Computed values

Calculations on Ni substituting for Rh ($\mathrm{Ni_{Rh}}$) in α-Rh$_{2}$O$_{3}$ (site fraction 1/16) with vdW-DF-cx (remark: doubtful: it includes the strain energy of another functional's geometry) yield a substitution energy E$_{sub}$ of -0.27 eV. With GGA-PBE, we obtain for an atomically thin sheet of Re$_{2}$CrMoO$_{12}$ (remark: doubtful) a WF of 6.89 eV. With GGA-PBEsol, we obtain for the (11$\bar{2}$0) face of CuPt-ordered Ga$_{0.5}$Al$_{0.5}$As (d$_{slab}$ = 6.0 Å) a mean nearest-neighbor separation of 2.453 Å, a geometric slab thickness excluding atomic radii of 4.504 Å and a min. internuclear distance of 2.439 Å. Calculations on the (11$\bar{2}$0) face of AuInSn (R$\bar{3}$m) (d$_{slab}$ = 9.3 Å) with r²SCAN+SOC (remark: doubtful) yield a N(E) within ~0.2 eV of E$_{F}$ of 0.301 states/eV per atom. With GGA-PBE, we obtain for a neutral Al interstitial ($\mathrm{Al_{i}}$) in Mg$_{3}$Al$_{2}$N$_{4}$ (C2/c) (36-atom cell, chemical potentials of the pure elements) a formation enthalpy of 5.83 eV. Calculations on ScBS$_{3}$ (R$\bar{3}$c) with MACE-MPA-0 (machine-learned potential) yield an E$_{form}$ of -1.07 eV atom⁻¹. Calculations on a neutral Sc vacancy (site 1 of 4) in Sc6AlInN8 (P2/m) (32-atom cell) with GGA-PBE (remark: doubtful: the moment doesn't fit the electron count, so bands are partly filled on this k-mesh) yield a computed largest E$_{g}$ near the Fermi energy of 1.015 eV and a computed HOMO-LUMO energy gap ΔE$_{HL}$ of 0.000 eV. Calculations on an atomically thin sheet of ordered In$_{0.5}$Ga$_{0.5}$S$_{0.5}$Se$_{0.5}$ (R3m) (1L) with PBE0@PBE (remark: doubtful) yield a conduction band minimum below the vacuum level of 3.86 eV. Calculations on a neutral Te vacancy (site 2 of 4) in SnGe4SeTe4 (Cm) (30-atom cell) with rVV10 yield a mean radial displacement of the defect's first coordination shell (positive outward) of -0.307 Å and a displacement d$_{max}$ of the most displaced host atom of 0.311 Å. With r²SCAN, we obtain for a neutral In vacancy ($\mathrm{V_{In}}$) (8-fold site) in shandite-type Ni$_{3}$In$_{2}$S$_{2}$ (28-atom cell, chemical potentials of the pure elements) (remark: doubtful: it includes the strain energy of another functional's geometry) a formation enthalpy of 1.53 eV. With GGA-PBE, we obtain for a neutral interstitial O atom ($\mathrm{O_{i}}$) in Hf$_{2}$S (P6$_{3}$/mmc) (24-atom simulation cell) a N(E) within ~0.4 eV of E$_{F}$ of 0.426 states/eV per atom. With SCAN, we obtain for ordered CsAl$_{0.5}$Ga$_{0.5}$S$_{2}$ (C2) an electron effective mass of 0.39 m₀.